First-principles data

At the r2SCAN+D3(BJ) level, a P-for-Te substitution (P_Te) in CsAlTe2 [C2/c, No. 15] (substituted fraction x = 1/24) shows a total magnetic moment per cell of 1 μ_B and a largest local magnetic moment (spin contribution) of 0.420 μ_B.
According to DFT-r2SCAN, a Se-for-N substitution (Se_N) in HfMoN [P4/nmm, No. 129] (substituted fraction x = 1/8) has an a-axis length of 3.237 Å, a c of 7.906 Å, an average bond length at the dopant site (6 nearest neighbors) of 2.475 Å and a change in cell volume per atom of 5.103 %.